Calculated properties

| compound | theory | Pt-H distance (new bond in the first product) [Å] | Pt-H Mayer bond order (new bond in the first product) | Hirshfeld charge on the Pt in the first product [e] | H-C distance (new bond in the second product) [Å] | H-C Mayer bond order (new bond in the second product) |
|---|---|---|---|---|---|---|
| gas-phase protolysis PtH2(MeCp)(CH3) + H2 → PtH3(MeCp) + CH4 | ωB97X-D3(BJ) | 1.55 | 0.88 | 0.25 | 1.10 | 1.00 |